orthorhombic ZnGeN2(100) surface [Pna21], 11.0 Å thin film by GGA-PBE → EA 4.46 eV
GaAlN2 [Pmn21], (100) surface, 9.4 Å film by PBE+D3 → EA 3.25 eV
Cs2NaScF6(110) surface [Fm-3m], 6.1 Å thin film by rSCAN → EA 1.29 eV
wurtzite SiC(10-10) surface, H-passivated thin film, t = 8.0 Å by r2SCAN+D4 → EA 1.78 eV
Mg4I5Br3 [Cm], 2D slab, 2 ML by PBE+D3(BJ) → EA 2.69 eV
diamond cubic Si [Fd-3m], (001) surface, 6.8 Å film, hydrogen-capped by AM05 → EA 3.59 eV
ScAlN2(110) surface [P4/mmm], 4.3 Å thin film by HSE → EA 2.15 eV
AgInS2(010) surface [Pna21], 12.3 Å thin film by r²SCAN → EA 4.60 eV